Simulation summary

| crystal | space group | theory | formation enthalpy [eV/atom] |
|---|---|---|---|
| Cs5LiAs2 (cesium lithium arsenide) | P63/mmc | r²SCAN+rVV10 | -0.52 |
| KFeInH6 | P312 | r²SCAN | -0.07 |
| CaRhPt2B (calcium rhodium platinum boride) | P4/mmm | r²SCAN | -0.70 |
| Sr2BiCu3O6 (strontium bismuth copper oxide) | P4/mmm | r²SCAN | -1.56 |
| NaTl3W2O8 (sodium thallium tungsten oxide) | P-3m1 | r²SCAN | -1.91 |
| intermetallic FeRhPt2 | P4/mmm | r²SCAN | -0.27 |
| V4Mo3Sn | P4/mmm | r²SCAN | -0.09 |
| Ba5Pt2O9(O2) | C2/c | r²SCAN | -1.98 |
| NaTlUBr6 (sodium thallium uranium bromide) | P-31c | r²SCAN+U | -1.53 |
| Sr2GdCu2NbO8 | I4/mcm | r²SCAN+U | -2.67 |
| intermetallic Pt2TiIn | Pmmn | r²SCAN | -0.80 |
| PdGeTe | P213 | r²SCAN | -0.29 |
| Ra2LuAmO6 | Fm-3m | r²SCAN | -3.15 |
| Ce3RuSn6 | Cmcm | r²SCAN | -0.64 |
| Nb3MnGa2C2 | P3m1 | r²SCAN | -0.47 |
| Ti2Zn3Ga | Pmm2 | r²SCAN | -0.32 |
| SrPdAsO6 | P312 | r²SCAN | -1.45 |
| IrZn7 | Fm-3m | r²SCAN | -0.12 |
| C18H42O2OsP2 | P-1 | r²SCAN+rVV10 | -0.21 |
| Pb4FeSb3O13 | R3m | r²SCAN+U | -1.62 |
| C12H16O3 | P21 | r²SCAN+rVV10 | -0.26 |
| Sc2PuCl6 (scandium plutonium chloride) | C2/m | r²SCAN+rVV10 | -2.26 |
| Co2Al3Si | Fd-3m | r²SCAN | -0.45 |
| glaserite-type thallium molybdate | P-3m1 | r²SCAN | -1.67 |